First-principles data

Zr2Cu7 (C2/m, #12); r2SCAN, for the best-conducting or the mean polarisation (remark: above a zero of ε1 at 3.39 eV that is too damped to count); lowest plasmon excitation energy (polarization-averaged or polarized along the best-conducting direction) 13.87 eV
2Ha-TaSe2; r2SCAN, for the best-conducting or the mean polarisation; lowest plasmon excitation energy (polarization-averaged or polarized along the best-conducting direction) 0.99 eV
Hf3SiN (Cmcm, #63); r2SCAN, for the best-conducting or the mean polarisation (remark: above a zero of ε1 at 1.48 eV that is too damped to count); lowest plasmon excitation energy (polarization-averaged or polarized along the best-conducting direction) 19.24 eV
Pr2Zn3Ge6 (Cmcm, #63); r2SCAN, for the best-conducting or the mean polarisation (remark: above a zero of ε1 at 0.80 eV that is too damped to count); lowest plasmon excitation energy (polarization-averaged or polarized along the best-conducting direction) 15.10 eV
A15 Nb3Si (Pm-3n); r2SCAN, for the best-conducting or the mean polarisation (remark: above a zero of ε1 at 1.03 eV that is too damped to count); lowest plasmon excitation energy (polarization-averaged or polarized along the best-conducting direction) 19.97 eV
Nb2GaC MAX phase (P63/mmc, #194); r2SCAN, for the best-conducting or the mean polarisation (remark: above a zero of ε1 at 1.54 eV that is too damped to count); lowest plasmon excitation energy (polarization-averaged or polarized along the best-conducting direction) 19.94 eV
YHf2B6 (P6/mmm); r2SCAN, for the best-conducting or the mean polarisation (remark: above a zero of ε1 at 1.22 eV that is too damped to count); lowest plasmon excitation energy (polarization-averaged or polarized along the best-conducting direction) 20.56 eV
PrSi (Pnma, #62); r2SCAN, for the best-conducting or the mean polarisation (remark: above a zero of ε1 at 0.90 eV that is too damped to count); lowest plasmon excitation energy (polarization-averaged or polarized along the best-conducting direction) 13.78 eV
Ni6ZnSn (Fm-3m, #225); r2SCAN, for the best-conducting or the mean polarisation (remark: above a zero of ε1 at 0.45 eV that is too damped to count); lowest plasmon excitation energy (polarization-averaged or polarized along the best-conducting direction) 16.46 eV
V4W3Al (Im-3m); r2SCAN, for the best-conducting or the mean polarisation (remark: above a zero of ε1 at 0.55 eV that is too damped to count); lowest plasmon excitation energy (polarization-averaged or polarized along the best-conducting direction) 14.80 eV
Y4CBi2 (I4/mmm); r2SCAN+rVV10, for the best-conducting or the mean polarisation (remark: above a zero of ε1 at 1.72 eV that is too damped to count); lowest plasmon excitation energy (polarization-averaged or polarized along the best-conducting direction) 14.72 eV
PdSe2 (Pa-3, #205); r2SCAN, for the best-conducting or the mean polarisation (remark: above a zero of ε1 at 2.00 eV that is too damped to count); lowest plasmon excitation energy (polarization-averaged or polarized along the best-conducting direction) 21.48 eV
InNbS2 (P-6m2, #187); r2SCAN, for the best-conducting or the mean polarisation (remark: above a zero of ε1 at 0.35 eV that is too damped to count); lowest plasmon excitation energy (polarization-averaged or polarized along the best-conducting direction) 19.44 eV
Mg4FeRh5 (P4/mmm, #123); r2SCAN, for the best-conducting or the mean polarisation (remark: above a zero of ε1 at 7.50 eV that is too damped to count); lowest plasmon excitation energy (polarization-averaged or polarized along the best-conducting direction) 15.36 eV
Ga3Se4 (P-43m, #215); r2SCAN+rVV10, for the best-conducting or the mean polarisation; lowest plasmon excitation energy (polarization-averaged or polarized along the best-conducting direction) 1.38 eV
LaCo5Ge3 (Cmcm, #63); r2SCAN, for the best-conducting or the mean polarisation (remark: above a zero of ε1 at 3.43 eV that is too damped to count); lowest plasmon excitation energy (polarization-averaged or polarized along the best-conducting direction) 16.14 eV
Co2TiGe (F-43m); r2SCAN, for the best-conducting or the mean polarisation (remark: above a zero of ε1 at 0.20 eV that is too damped to count); lowest plasmon excitation energy (polarization-averaged or polarized along the best-conducting direction) 18.08 eV
Y4As3S (I4/mmm); r2SCAN, for the best-conducting or the mean polarisation; lowest plasmon excitation energy (polarization-averaged or polarized along the best-conducting direction) 1.22 eV
Zr2Se3 (R-3, #148); r2SCAN, for the best-conducting or the mean polarisation (remark: above a zero of ε1 at 1.46 eV that is too damped to count); lowest plasmon excitation energy (polarization-averaged or polarized along the best-conducting direction) 18.83 eV
Sr9Bi3N2 (P4/mmm, #123); r2SCAN+rVV10, for the best-conducting or the mean polarisation (remark: above a zero of ε1 at 0.81 eV that is too damped to count); lowest plasmon excitation energy (polarization-averaged or polarized along the best-conducting direction) 9.93 eV
W2N3 (P63/mmc, #194); r2SCAN, for the best-conducting or the mean polarisation (remark: above a zero of ε1 at 1.02 eV that is too damped to count); lowest plasmon excitation energy (polarization-averaged or polarized along the best-conducting direction) 16.06 eV
MnP-type PtGe; r2SCAN, for the best-conducting or the mean polarisation (remark: above a zero of ε1 at 1.42 eV that is too damped to count); lowest plasmon excitation energy (polarization-averaged or polarized along the best-conducting direction) 19.13 eV
Mg3Ag6Zn (P21/m, #11); r2SCAN, for the best-conducting or the mean polarisation; lowest plasmon excitation energy (polarization-averaged or polarized along the best-conducting direction) 7.73 eV
Nd6Zn5 (I4/mmm, #139), wavelength: 633, thickness: 10; PBEsol, for the best-conducting or the mean polarisation (remark: above a zero of ε1 at 1.24 eV that is too damped to count); lowest plasmon excitation energy (polarization-averaged or polarized along the best-conducting direction) 12.06 eV
Y2AuSi3 (Fddd); r2SCAN, for the best-conducting or the mean polarisation (remark: above a zero of ε1 at 0.81 eV that is too damped to count); lowest plasmon excitation energy (polarization-averaged or polarized along the best-conducting direction) 15.47 eV
TiTaN (P3m1); r2SCAN, for the best-conducting or the mean polarisation (remark: above a zero of ε1 at 0.58 eV that is too damped to count); lowest plasmon excitation energy (polarization-averaged or polarized along the best-conducting direction) 11.31 eV
NdCu2Si2 (I4/mmm, #139); r2SCAN, for the best-conducting or the mean polarisation (remark: above a zero of ε1 at 1.11 eV that is too damped to count); lowest plasmon excitation energy (polarization-averaged or polarized along the best-conducting direction) 15.73 eV
Zr2RhCu (P21/m, #11); r2SCAN, for the best-conducting or the mean polarisation (remark: above a zero of ε1 at 1.58 eV that is too damped to count); lowest plasmon excitation energy (polarization-averaged or polarized along the best-conducting direction) 14.48 eV
Ca2VO4 (I4/mmm, #139); r2SCAN, for the best-conducting or the mean polarisation; lowest plasmon excitation energy (polarization-averaged or polarized along the best-conducting direction) 1.32 eV
Zr3AlN (Cmcm, #63); r2SCAN, for the best-conducting or the mean polarisation (remark: above a zero of ε1 at 2.05 eV that is too damped to count); lowest plasmon excitation energy (polarization-averaged or polarized along the best-conducting direction) 16.59 eV
BaPd2Sn (Pnma, #62); r2SCAN, for the best-conducting or the mean polarisation (remark: above a zero of ε1 at 1.12 eV that is too damped to count); lowest plasmon excitation energy (polarization-averaged or polarized along the best-conducting direction) 10.50 eV
Zr2Te3 (R-3, #148); r2SCAN, for the best-conducting or the mean polarisation (remark: above a zero of ε1 at 0.81 eV that is too damped to count); lowest plasmon excitation energy (polarization-averaged or polarized along the best-conducting direction) 17.12 eV